rhodium (100) surface, bare before adsorption, with 10.5 × 10¹⁴ H atoms/cm² adsorbed, 1.15 nm² cell | r2SCAN+rVV10 (remark: its electronic state is in doubt; r2SCAN+rVV10's magnetism here may be an artefact; this method missed its lab check on level shifts) | φ: 5.65 eV | Φ(modified) − Φ(unmodified): 0.44 eV
silver (100) surface, bare before adsorption, with 12.0 × 10¹⁴ O atoms/cm² adsorbed, 1.33 nm² cell | r2SCAN+rVV10 (remark: a rebuilt layer, which a real surface needn't reach; this method missed its lab check on level shifts) | φ: 4.64 eV | Φ(modified) − Φ(unmodified): 0.36 eV